DFT results

- In₃AlP₂As₂ (P3m1, no. 156), -1.5% uniaxial strain parallel to [11̄00]: HSE06 (remark: without LO-TO splitting) highest-frequency Γ mode without LO–TO splitting 382 cm⁻¹